Crystal & Symmetry & Functional & Result \\
\hline
CuAgS (copper silver sulfide) & C2/m & vdW-DF-C09 & electronic DOS in a window of about ±0.4 eV centered on the Fermi energy 0.245 states/eV per atom \\
intermetallic Zr₂Pd₄HgAu & Cmmm & hybrid DFT (HSE06) & electronic DOS in a window of about ±0.4 eV centered on the Fermi energy 0.284 states/eV per atom; Voigt–Reuss–Hill shear modulus 67.46 GPa; aggregate Young's modulus Y (VRH) 178.3 GPa; highest Γ-point phonon frequency of the simulation cell 207.8 cm^-1; mixing energy relative to ZrPd₂Au and ZrPd₂Hg in the I4/mmm structure -0.510 meV atom⁻¹; ν (Hill average) 0.322 \\
SnTi₃S₈ (tin titanium sulfide) & C2/m & rVV10 & electronic DOS in a window of about ±0.4 eV centered on the Fermi energy 0.212 states/eV per atom \\
Ba₄AlGaTe₈ (barium aluminum gallium telluride) & Pm & hybrid DFT (HSE06) & electronic DOS in a window of about ±0.4 eV centered on the Fermi energy 0.061 states/eV per atom; mixing energy relative to Ba₂AlTe₄ and Ba₂GaTe₄ in the P21/m structure 0.026 meV atom⁻¹ \\